First-principles data

PBE predicts that MgAl2O4 spinel has a density of 3.471 g/cm³, a mean distance to the nearest neighbour of 1.941 Å, a lattice constant a of 8.166 Å and a mean distance from Mg to its 4 nearest neighbours of 1.959 Å. Experiment gives MgAl2O4 (Fd-3m) a density of 3.6 g/cm³ and a = 8.08 Å (spinel, 299 K, X-ray diffraction).